B3PW91 gives Zn substituting for Cd (site 1 of 4) in Cd4Hg4S5Te3 [Pm] (1 in 8) a theoretical HOMO-LUMO energy gap ΔE_HL of 0.000 eV.

DFT-PBEsol predicts that a neutral interstitial F atom in Mg5Zn3O8 [F222, #22] (supercell of 32 atoms) has a theoretical HOMO-LUMO energy gap ΔE_HL of 0.893 eV.

TM predicts that a neutral As vacancy (site 3 of 4) in In2PAs [P3m1] (48-atom cell) (remark: doubtful: the moment doesn't fit the electron count, so bands are partly filled on this k-mesh) has a theoretical HOMO-LUMO energy gap ΔE_HL of 0.000 eV.

DFT-r2SCAN gives Fe substituting for Ga in In3GaAs3Sb [P1] (1 in 4) a theoretical HOMO-LUMO energy gap ΔE_HL of 0.000 eV.

DFT-r2SCAN gives a neutral Te vacancy (4-fold site) in RbTbCdTe3 [Cmcm] (36-atom cell) (remark: not the ground state; doubtful) a theoretical HOMO-LUMO energy gap ΔE_HL of 0.742 eV.

DFT-r2SCAN predicts that the neutral O vacancy (next to 6 Mg) in Mg6CoNiO8 [P4/mmm, #123] (supercell of 32 atoms) (remark: doubtful: the moment doesn't fit the electron count, so bands are partly filled on this k-mesh) has a theoretical HOMO-LUMO energy gap ΔE_HL of 0.000 eV.

r2SCAN+rVV10 gives Pb incorporated on the In sublattice (next to 1 As and 3 P) in In2Ga4PAs5 [P3m1, #156] (12.5% Pb doping) (remark: doubtful: the moment doesn't fit the electron count, so bands are partly filled on this k-mesh) a theoretical HOMO-LUMO energy gap ΔE_HL of 0.000 eV.

DFT (LDA) gives a neutral W vacancy (next to 3 S and 3 Se) in W2Mo3S6Se4 [Cm] (30-atom cell) (remark: doubtful: the moment doesn't fit the electron count, so bands are partly filled on this k-mesh) a theoretical HOMO-LUMO energy gap ΔE_HL of 0.000 eV.

HSE06+D3(BJ) gives a neutral interstitial Cu atom in Cd2Sn3ZnO6 [Cm, #8] (supercell of 24 atoms) a theoretical HOMO-LUMO energy gap ΔE_HL of 0.000 eV.

PBEsol+SOC predicts that Al incorporated on the Ti sublattice in TiS2 [I4_1/amd, #141] (1-in-8 replacement) has a theoretical HOMO-LUMO energy gap ΔE_HL of 0.000 eV.

optB88-vdW predicts that neutral interstitial Cd in CdSb2 [I4_122, #98] (supercell of 24 atoms) has a theoretical HOMO-LUMO energy gap ΔE_HL of 0.000 eV.

DFT-PBEsol predicts that Zn incorporated on the In sublattice in Ag2In2Se3Te [C2, #5] (1-in-8 replacement) has a theoretical HOMO-LUMO energy gap ΔE_HL of 0.000 eV.

DFT-HSE06 gives the neutral In vacancy (site 6 of 7) in In7GaP7As [Pm, #6] (supercell of 32 atoms) a theoretical HOMO-LUMO energy gap ΔE_HL of 0.000 eV.

DFT-HSE06 gives Cu incorporated on the vanadium sublattice in tetragonal LaVO4 (1-in-6 replacement) a theoretical HOMO-LUMO energy gap ΔE_HL of 0.628 eV and a largest single-site spin moment (m_max) of 1.168 μB.

DFT-r2SCAN predicts that Sb incorporated on the Cd sublattice (site 3 of 4) in MgCd2STe2 [Cm, #8] (1-in-12 replacement) has a theoretical HOMO-LUMO energy gap ΔE_HL of 0.309 eV.

DFT-HSE06 predicts that the neutral Si vacancy (site 3 of 3) in SnGe12Si3 [Pm, #6] (supercell of 32 atoms) has a theoretical HOMO-LUMO energy gap ΔE_HL of 0.000 eV.